Calculated properties

Ba3Ga2Al3 in Cmcm by r2SCAN → bulk resistivity times mean free path along the axis where the product is largest 71.9 ×10⁻¹⁶ Ω m²
Al3Pt4SiSr2 in P-4m2 by r2SCAN → bulk resistivity times mean free path along the axis where the product is largest 34.8 ×10⁻¹⁶ Ω m²
IrNb6Ti12 in R-3 by r2SCAN → bulk resistivity times mean free path along the axis where the product is largest 38.2 ×10⁻¹⁶ Ω m²
Ti2Co5ZnB2 in P4/mbm by r2SCAN → bulk resistivity times mean free path along the axis where the product is largest 113 ×10⁻¹⁶ Ω m²
Ag2AuBaIn in Imm2 by r2SCAN → bulk resistivity times mean free path along the axis where the product is largest 23.9 ×10⁻¹⁶ Ω m²
BaP2Pd2 in P4/mmm by r2SCAN → bulk resistivity times mean free path along the axis where the product is largest 37.6 ×10⁻¹⁶ Ω m²
NiSc3Te2Zr3 in P-62m by r2SCAN → bulk resistivity times mean free path along the axis where the product is largest 95.2 ×10⁻¹⁶ Ω m²
IrTiV2 in Ama2 by r2SCAN → bulk resistivity times mean free path along the axis where the product is largest 16.3 ×10⁻¹⁶ Ω m²